First-principles data

TaNb3B4O16 (P-4m2) by hybrid DFT (HSE06) → calculated Eg 4.44 eV